low-density a-InGaZnO₄ (ρ = 4.75 g/cm³), O atom (of a hydroxyl; neighbours Ga at 1.96 Å (which has 4 O), In at 2.23 Å (5 O), Zn at 2.25 Å (4 O); H at 0.969 Å; 0.97 Å from the defect) at interstitial H (charge -1; as a hydroxyl; nearest metals Ga at 2.4 Å, Zn at 2.6 Å, In at 2.6 Å, Ga at 3.0 Å and Ga at 3.1 Å) by HSE06 ΔSCF on r2SCAN geometries (remark: a learned potential made the glass; metals trap two of the electrons, and in HSE06 such forms are almost never as stable as charge +1; includes a lasting rearrangement of the glass; without the cell's charged background, about 0.2 eV higher per unit of positive charge) -> O 1s binding energy relative to the average for oxygen in the defect-free film 1.88 eV